Simulation summary

clean Ru(0001) surface, reaction [CHO2]* + Ru(tmm)(CO)3 → [CHO2]Ru(tmm)(CO)2* + CO (Ru(tmm)(CO)3 = tricarbonyl(trimethylenemethane)ruthenium) at a full inhibitor layer of HCOOH (bound by HCOOH → CHO2* + ½ H2; 7.6 per nm²), 1.57 nm² supercell by rev-vdW-DF2//r2SCAN+rVV10 (remark: not checked against measurements) -> reaction energy (from the separated reactants to the adsorbed products) 1.15 eV, reaction energy (from the separated reactants to the separated products) 1.33 eV
amorphous SiO₂ surface bearing 4.1 OH groups per nm², reaction Mo(CO)6 → Mo(CO)5* + CO at a full inhibitor layer of 2,2,6,6-tetramethyl-3,5-heptanedione (enol) (bound by Hthd + OH* → C11H19O2* + H2O; 1.4 per nm²), 1.45 nm² supercell by rev-vdW-DF2//r2SCAN+rVV10 (remark: not checked against measurements; one patch of a glass that a learned potential made; the reference layer relaxed to a lower form; the separated products may be too high; the slab has a lower form) -> reaction energy (from the separated reactants to the separated products) 1.12 eV
reaction of adsorbed NH with adsorbed O to give adsorbed OH and adsorbed N on Si-terminated IrSi(011) (lattice constants b < a < c) by rev-vdW-DF2 (remark: not checked against measurements) -> reaction energy (each species adsorbed separately) -0.37 eV
the reaction SiH* → H* + Si* on Si-terminated TaSi2(10-12) by RPBE//rev-vdW-DF2 (remark: not checked against measurements) -> reaction energy (each species adsorbed separately) 0.03 eV
reaction Ni(CH2CHCH2)(Cp)* + H* → Ni(Cp)* + CH3CHCH2* on Ni/Si-terminated NiSi(111) by optB88-vdW//rev-vdW-DF2 (remark: this method puts whole depositions too far uphill) -> reaction energy (each species adsorbed separately) -1.96 eV
reaction CH₃C(CH₂)NC(CH₃)NC(CH₂)CH₂* + O* → CH₃C(CH)NC(CH₃)NC(CH₂)CH₂* + OH* on the Cu(111) surface by r2SCAN+rVV10//rev-vdW-DF2 (remark: not checked against measurements) -> reaction energy (each species adsorbed separately) -0.25 eV
isomerization of the cyclic adsorbate cyclo[C(CH₂CH₃)(O)CHCHCHCH]* to ring-opened CH₃CH₂C(O)CHCHCHCH* on Ir(111) by r2SCAN+rVV10//rev-vdW-DF2 (remark: not checked against measurements) -> reaction energy (each species adsorbed separately) -0.29 eV
elementary step NH₃(ads) + I(ads) → NH₂(ads) + HI(ads) on the Al-terminated (110) surface of Al₃Ta by optB88-vdW//rev-vdW-DF2 (remark: not checked against measurements) -> reaction energy (each species adsorbed separately) 1.07 eV
rebonded SB step model of otherwise clean Si(001)-(2 × 1), reaction CH3* + H* → CH4(g) (recombinative desorption) at the two atoms of the upper terrace's last dimer (Si-CH3 and Ge-H), 4.73 nm² surface cell by RPBE//r2SCAN+rVV10 (remark: not checked against measurements; a structure isn't fully relaxed; other bonds change too; the steps were kept buckled, though a level form with spins is lower in some methods) -> reaction energy (to the separated products) 0.75 eV
amorphous Al2O3 with 7.2 OH per nm², reaction O-H* + Mo(NMe2)4 → O-Mo(NMe2)3* + HNMe2 (Mo(NMe2)4 = tetrakis(dimethylamido)molybdenum) at a full inhibitor layer of bis(dimethylamino)dimethylsilane (bound by SiMe2(NMe2)2 + H* → SiC4H12N* + C2H7N; 1.8 per nm²), 1.11 nm² cell by rev-vdW-DF2//r2SCAN+rVV10 (remark: not checked against measurements; its electronic state is in doubt; one patch of a glass that a learned potential made; the slab has a lower form) -> reaction energy (from the separated reactants to the adsorbed products) 0.43 eV
bare W(110), reaction ethanedithiol → C2H5S2* + H* (ethanedithiol = 1,2-ethanedithiol), 1.13 nm² cell by rev-vdW-DF2//r2SCAN+rVV10 (remark: not checked against measurements) -> reaction energy (from the separated reactants to the adsorbed products) -4.35 eV
the reaction TaH* → Ta* + H* on N-terminated ε-TaN(10-11) by optB88-vdW//rev-vdW-DF2 (remark: this method puts whole depositions too far uphill) -> reaction energy (each species adsorbed separately) 0.17 eV
clean Si(001) 2×1, reaction SiHCl3(g) → SiCl3* + H* (dissociative adsorption) at neighbouring atoms of two dimers in one row (bare Si and bare Si), 2.36 nm² surface cell by HSE06-D3(BJ)//r2SCAN+rVV10 (remark: not checked against measurements; the path was followed in a higher electronic state) -> reaction energy (from the separated reactants to the product) -2.51 eV
the reaction Ni(Cp)* + H* → Ni* + CpH* on Si-terminated NiSi2(111) by rev-vdW-DF2 (remark: this method puts whole depositions too far uphill) -> reaction energy (each species adsorbed separately) -0.08 eV
PO(ads) → O(ads) + P(ads) on δ-Ni₂Si(100) (Ni-terminated, cell axes b < a < c) by optB88-vdW//rev-vdW-DF2 (remark: not checked against measurements; the surface itself rearranges) -> reaction energy (each species adsorbed separately) -0.62 eV
*CO₂ → *CO + *O over Mo(110) by r2SCAN+rVV10//rev-vdW-DF2 (remark: not checked against measurements) -> reaction energy (each species adsorbed separately) -1.56 eV
surface reaction AlH(CH₃)Cl_ads → AlH(CH₃)_ads + Cl_ads on Al₃Sc(111), Al/Sc termination by r2SCAN+rVV10//rev-vdW-DF2 (remark: this method puts whole depositions too far uphill) -> reaction energy (each species adsorbed separately) -0.28 eV
amorphous HfO₂ surface bearing 6.7 OH groups per nm², reaction O-H* + Hf(OtBu)4 → O-Hf(OtBu)3* + tBuOH (Hf(OtBu)4 = tetrakis(tert-butoxo)hafnium) at a full inhibitor layer of aniline (bound by aniline + OH* → C6H6N* + H2O; 4.2 per nm²), less one molecule per cell,, 1.19 nm² supercell by optB88-vdW//r2SCAN+rVV10 (remark: not checked against measurements; a surface atom is drawn up, over an unknown barrier; one patch of a glass that a learned potential made) -> reaction energy (from the separated reactants to the adsorbed products) -0.35 eV, reaction energy (from the separated reactants to the separated products) 0.39 eV
the reaction HCO* → CO* + H* on Mo/N-terminated β-Mo2N(001) by r2SCAN+rVV10//rev-vdW-DF2 (remark: not checked against measurements) -> reaction energy (each species adsorbed separately) -0.10 eV
otherwise H-covered AlN(0001), reaction NH2* + H* → NH3(g) (recombinative desorption) at two neighbouring top atoms (Al-NH2 and Al-H), H on three top atoms in four, 1.00 nm² cell by HSE06-D3(BJ)//r2SCAN+rVV10 (remark: not checked against measurements; the surface rearranged as it relaxed) -> reaction energy (to the separated products) 4.27 eV
clean Ga-adatom GaN(0001̄)-(2×2) surface, reaction HCl(g) → Cl* + H* (dissociative adsorption; Cl goes to the Ga adatom and H to the N rest atom) at an adatom and the nearest rest atom (bare Ga and bare N), 1.05 nm² surface cell by r2SCAN+rVV10 (remark: not checked against measurements) -> reaction energy (from the separated reactants to the product) -3.92 eV
CNH* → CN* + H* on the Mo/Si-terminated (110) surface of tetragonal MoSi₂ by RPBE//rev-vdW-DF2 (remark: not checked against measurements) -> reaction energy (each species adsorbed separately) 0.44 eV
(001)-oriented tetragonal SrTiO₃ with a clean SrO-terminated surface, etch step SF4(g) → F (on 2 Sr) + F (on 3 Sr and 1 Ti) + SF2 (on 2 O and 2 Sr) (SF4 breaking its S-F bond), 1.21 nm² surface cell by r2SCAN+rVV10 (remark: not checked against measurements) -> reaction energy (from the separated reactants to the product) -4.87 eV
SiF₃* → SiF₂* + F* on the Si-terminated CoSi₂(111) surface by r2SCAN+rVV10//rev-vdW-DF2 (remark: not checked against measurements) -> reaction energy (each species adsorbed separately) 0.50 eV
(0001) surface of rhenium carrying 1.0 Cl per nm² on the terrace, etch step *ReCl2 + *Cl → ReCl3(g) (the Re is an adatom, and takes Cl from the terrace), 1.05 nm² surface cell by RPBE//r2SCAN+rVV10 (remark: not checked against measurements; the open-shell product is less sure) -> reaction energy (to the separated products) 4.47 eV, desorption energy of the gaseous product 3.55 eV
elementary step RuH₂(ads) + H(ads) → RuH(ads) + H₂(ads) on the Al-terminated (100) surface of RuAl by RPBE//rev-vdW-DF2 (remark: this method puts whole depositions too far uphill) -> reaction energy (each species adsorbed separately) 1.12 eV
CH₂NH(ads) → CH₂(ads) + NH(ads) on C49-TiSi₂(021) (Si termination, a < c < b) by RPBE//rev-vdW-DF2 (remark: not checked against measurements; the surface itself rearranges) -> reaction energy (each species adsorbed separately) -0.72 eV
CHCHCH* fragmentation step giving C₂H₂* + CH* on an Ni(111) slab by r2SCAN+rVV10//rev-vdW-DF2 (remark: not checked against measurements) -> reaction energy (each species adsorbed separately) -0.17 eV
amorphous SiBCN (hydrogen content 8 at.%, cell composition Si₂₈B₂₄N₅₄C₈H₁₀), reaction B-N + H2O → B-OH + H-N of one molecule with one B-N bond, average of 3 typical bonds by PBE0-D3(BJ) on r2SCAN+rVV10 geometries (remark: the same calculation in r2SCAN+rVV10 missed its lab check on reaction energies; the glass is a bond-switching model; this glass's gap and easiest reactions may be those of defects; many such bonds gave no path; at some sites the attacked bond doesn't fully break) -> reaction energy (from the free gas and the empty glass, negative if favourable) -0.35 eV
reaction CH₂CHCHCH₂O* + O* → CH₂CHCHCHO* + OH* on the Rh(211) surface by rev-vdW-DF2 (remark: not checked against measurements) -> reaction energy (each species adsorbed separately) -0.89 eV
the reaction Rh(CH3)Cl2* + H* → RhCl2* + CH4* on Al/Rh-terminated RhAl(110) by rev-vdW-DF2 (remark: this method puts whole depositions too far uphill) -> reaction energy (each species adsorbed separately) -0.44 eV
pristine (100) surface of TiN, reaction Ru(tmm)(CO)3 → Ru(tmm)(CO)2* + CO* (Ru(tmm)(CO)3 = tricarbonyl(trimethylenemethane)ruthenium) at a full inhibitor layer of pyrrole (bound by pyrrole → C4H4N* + ½ H2; 3.9 per nm²), less one molecule per cell,, 1.78 nm² supercell by r2SCAN+rVV10 (remark: not checked against measurements; the inhibitors move aside, over an unknown barrier) -> reaction energy (from the separated reactants to the adsorbed products) 0.05 eV